Simulation summary

[RPBE on r2SCAN+rVV10 geometries] shorted FeCAP made of (001)-oriented Pca21 Hf₀.₅Zr₀.₅O₂ and (111)-oriented, tantalum-terminated TaN electrodes, 8 cation planes thick, ordered alloy, rock-salt TaN strained to fit the film, abrupt single-domain model, polarization counted from cubic fluorite, with 1/2 O added for each outermost cation at its top interface, at the bottom electrode (remark: the same calculation in r2SCAN+rVV10 missed its lab check; an electrode reconstructed; includes any change in the interface's bonding): switching-induced shift of the electron injection barrier (P away from minus toward the electrode) = -0.72 eV
[PBEsol with a finer k-mesh on r2SCAN+rVV10 geometries] shorted FeCAP made of (001)-oriented Pca21 ZrO₂ and (111)-oriented, nitrogen-terminated TiN electrodes, tFE = 8 cation layers, B1-TiN strained to the FE lattice, abrupt monodomain model, P vs. cubic fluorite (remark: the same calculation in r2SCAN+rVV10 missed its lab check; an electrode reconstructed; includes any change in the interface's bonding): switching-induced shift of the electron injection barrier (P away from minus toward the electrode) = -1.52 eV
[PBEsol with a finer k-mesh on r2SCAN+rVV10 geometries] a shorted capacitor of polar (Pca21) Hf0.5Zr0.5O2 (001) between Mo(110) electrodes, 8 cation planes thick, ordered alloy, bcc Mo strained to fit the film, abrupt single-domain model, polarization counted from cubic fluorite, with Nb in place of the metal of the electrode's first plane at its top interface, at the top electrode (remark: the same calculation in r2SCAN+rVV10 missed its lab check; includes any change in the interface's bonding): switching-induced shift of the electron injection barrier (P away from minus toward the electrode) = -0.16 eV
[PBEsol with a finer k-mesh on r2SCAN+rVV10 geometries] shorted MIM capacitor with a wurtzite Al₀.₆₇Sc₀.₃₃N(0001) dielectric and Pt(111) electrodes, 8 cation planes thick, ordered alloy with zigzag chains of the rarer cation, fcc Pt strained to fit the film, abrupt single-domain model, with Ga in place of all the outermost cations at its top interface, at the top electrode (remark: the same calculation in r2SCAN+rVV10 missed its lab check; includes any change in the interface's bonding): switching-induced shift of the electron injection barrier (P away from minus toward the electrode) = -0.59 eV
[RPBE on r2SCAN+rVV10 geometries] shorted FeCAP made of (001)-oriented Pca21 Hf₀.₅Zr₀.₅O₂ and (111)-oriented, titanium-terminated TiN electrodes, 8 cation planes thick, ordered alloy, rock-salt TiN strained to fit the film, abrupt single-domain model, polarization counted from cubic fluorite, with 1/2 O removed and 1/2 N added for each outermost cation at its top interface, at the top electrode (remark: the same calculation in r2SCAN+rVV10 missed its lab check; includes any change in the interface's bonding): switching-induced shift of the electron injection barrier (P away from minus toward the electrode) = 0.55 eV
[LDA on r2SCAN+rVV10 geometries] shorted MIM capacitor with a wurtzite AlN(0001) dielectric and Pt(111) electrodes, 8 cation planes thick, fcc Pt strained to fit the film, abrupt single-domain model, with 2/3 N added for each outermost cation at its top interface, at the bottom electrode (remark: the same calculation in r2SCAN+rVV10 missed its lab check; an electrode reconstructed; includes any change in the interface's bonding): switching-induced shift of the electron injection barrier (P away from minus toward the electrode) = 0.05 eV
[PBEsol with a finer k-mesh on r2SCAN+rVV10 geometries] ferroelectric Pca2_1 Hf₀.₅Zr₀.₅O₂(001) film sandwiched between W(110) electrodes under short-circuit conditions, 8 cation planes thick, ordered alloy, bcc W strained to fit the film, abrupt single-domain model, polarization counted from cubic fluorite, with 1/2 O added and 1/2 H added for each outermost cation at its top interface, at the top electrode (remark: the same calculation in r2SCAN+rVV10 missed its lab check; includes any change in the interface's bonding): switching-induced shift of the electron injection barrier (P away from minus toward the electrode) = -0.11 eV
[TASK on r2SCAN+rVV10 geometries] shorted MIM capacitor with a wurtzite Al₀.₆₇Sc₀.₃₃N(0001) dielectric and Mo(110) electrodes, 8 cation planes thick, ordered alloy with zigzag chains of the rarer cation, bcc Mo strained to fit the film, single domain, with Y in place of all the outermost cations at its top interface, at the top electrode (remark: the same calculation in r2SCAN+rVV10 missed its lab check; an interface reacted; carriers spilled into the film in r2SCAN+rVV10, so barriers and fields reflect a pinned band edge, not the interface; includes any change in the interface's bonding): switching-induced shift of the electron injection barrier (P away from minus toward the electrode) = -2.60 eV
[PBEsol on r2SCAN+rVV10 geometries] a shorted capacitor of polar (Pca21) Hf0.5Zr0.5O2 (111) between Pt(111) electrodes, 6 cation planes thick, ordered alloy, fcc Pt strained to fit the film, abrupt single-domain model, polarization counted from cubic fluorite, with 1/2 O added for each outermost cation at its top interface, at the bottom electrode (remark: the same calculation in r2SCAN+rVV10 missed its lab check; an electrode reconstructed; includes any change in the interface's bonding): switching-induced shift of the electron injection barrier (P away from minus toward the electrode) = 0.20 eV